Computed values

At the r²SCAN level, a neutral vanadium vacancy (14-fold site) in V6Ge2P (No. 157) (27-atom supercell) shows a DOS within ~0.4 eV of EF of 0.744 states/eV per atom.

At the rVV10 level, a neutral Mo vacancy (next to 2 S) in WMo3S4Te4 (No. 25) (24-atom supercell) shows a theoretical energy separation between the highest filled and lowest empty states of 0.000 eV.

At the MACE-MPA-0 (machine-learned potential) level, SrLa5In6 (No. 71) shows a formation energy from the elements of -0.50 eV atom⁻¹.

At the DD-RSH-CAM level, a Ga-on-Zn substitution in NaZnP (No. 194) (1/8 substitution) (remark: doubtful: a missing or small moment may come from starting with too little spin, or none) shows a theoretical widest band gap in the vicinity of the Fermi level of 1.276 eV, a total magnetization of the cell of 0.000 μB and a max. atomic spin moment ms of 0.000 μB.

According to HSE, Se substituting for S in Mg3ZnS4 (P-43m) (1 in 16) has a theoretical widest band gap in the vicinity of the Fermi level of 3.964 eV and a theoretical energy separation between the highest filled and lowest empty states of 3.964 eV.

According to r2SCAN+SOC, IrPt2 (No. 164) has a formation energy from the elements of 0.07 eV atom⁻¹.

According to GGA-PBEsol, a (110) slab of Y4RuNi3 (No. 123) (d_slab = 11.8 Å) has a DOS within ~0.2 eV of EF of 0.714 states/eV per atom.

According to SevenNet-0 (machine-learned potential), α-cesium perrhenate has a formation energy from the elements of -1.94 eV atom⁻¹. In the lab, CsReO4 (Pnma) shows a formation enthalpy of -1076 kJ/mol (298 K).

At the r2SCAN+rVV10 level, an In substitutional in tellurium (No. 221) (1/64 substitution) (remark: doubtful: the k-mesh, or the interpolation on it, may be too coarse) shows a substitution energy of -0.72 eV.

According to HSE, beta-SrHN (remark: doubtful: it relaxed to a cell whose proportions differ from the given one's by over 8%) has a theoretical band gap of 2.69 eV.

At the HSE level, La2AuSb4 (No. 115) shows a DOS within ~0.4 eV of EF of 0.332 states/eV per atom.

According to GGA-PBEsol, SrNbIr (P4/nmm) has a volume of 24.7 Å³/atom.

According to LDA, BaCaScTaO6 (No. 216) has an electron band mass of 0.52 mₑ.

According to MACE-MPA-0 (machine-learned potential), a (100) slab of Ta2Pd (No. 69) (d_slab = 12.7 Å) has a surface energy γ of 2.36 J/m^2.

At the PET-MAD-S 1.6 (machine-learned potential) level, a neutral Zr vacancy (next to 1 Hf, 12 Zn and 3 Zr) in HfZr3Zn8 (P3m1) (36-atom cell, from the pure elements) shows an E_form of 1.98 eV.

According to LDA, Al2B6N5P3 (No. 156) (remark: doubtful: it includes the strain energy of another functional's geometry) has a formation energy from the elements of -0.71 eV atom⁻¹.

According to HSE, the (100) surface of WFe2Ni (I-4m2) (7.2 Å film) has a DOS within ~0.2 eV of EF of 0.351 states/eV per atom, a spin polarization around the Fermi energy of -30.63 % and a max. atomic spin moment ms of 3.329 μB.

At the HLE16 level, MgLuNO (No. 123) shows a theoretical band gap of 2.08 eV.

According to rVV10, neutral Zn on the Te site in zinc telluride (No. 164) (36-atom simulation cell, Zn-rich chemical potentials) has an E_form of 1.64 eV.

According to r²SCAN, a (110) slab of BaZnIn4 (No. 63) (d_slab = 9.0 Å) has an E_vac − EF of 3.21 eV.

According to HSE, In2BiSb (No. 99) has a theoretical band gap of 0.00 eV.

At the PBEsol+DMFT level, a Mo-on-Cu substitution in copper nitride (No. 221) (1/24 substitution) shows a max. long-lived d moment (PM state) of 1.561 μB and a maximum equal-time d-shell moment of 2.178 μB.

At the HSE level, neutral In on the Au site (next to 4 Ag and 4 In) in Au3Ag2In4 (No. 156) (relative to the pure elements, supercell of 36 atoms) (remark: doubtful: it includes the strain energy of another functional's geometry) shows an E_form of 0.38 eV.

At the r2SCAN+SOC level, a neutral Pd vacancy (site 1 of 4) in Mg2TaPd9 (No. 123) (relative to the pure elements, supercell of 24 atoms) (remark: doubtful: it includes the strain energy of another functional's geometry) shows an E_form of 1.86 eV.

At the SCAN+rVV10 level, an I-on-Te substitution (next to 4 Tl and 2 Zr) in Tl4ZrTe4 (No. 12) (1/12 substitution) shows a substitution energy of -0.33 eV.

According to HSE, a (11-20) slab of Mg3TiRh4 (No. 166) (d_slab = 4.3 Å) has an E_vac − EF of 4.16 eV.

According to r2SCAN+rVV10, MnNiP (P4/nmm) has a DOS within ~0.2 eV of EF of 0.612 states/eV per atom, a spin polarization around the Fermi energy of 16.66 % and a max. atomic spin moment ms of 3.677 μB.

At the MS1 level, a neutral Ga-on-In antisite in Nb4InGaB2 (P-6m2) (32-atom cell) shows a DOS within ~0.4 eV of EF of 0.313 states/eV per atom.

According to MACE-MPA-0 (machine-learned potential), Sr2CaSe3 (No. 63) has a formation energy from the elements of -1.94 eV atom⁻¹.

According to r2SCAN+rVV10, a (010) slab of LiFeAl2O6 (No. 12) (d_slab = 16.8 Å) (remark: not the ground state) has a magnetization M of 0.30 μB per atom.

According to r²SCAN, a Mn-on-Ru substitution in Ru2Cl5I (No. 38) (1/8 substitution) (remark: doubtful) has a total magnetization of the cell of 1.564 μB.

At the GGA-PBEsol level, a (11-20) slab of Y3AsS2 (No. 164) (d_slab = 9.8 Å) shows a surface energy γ of 1.27 J/m^2.